Task: estimate the MACE-MPA-0 (machine-learned potential) result for the (010) surface of monoclinic Fe5Ni (C2/m, No. 12) (7.3 Å thin film) (remark: not the ground state).
Answer: surface energy σ 2.36 J m⁻²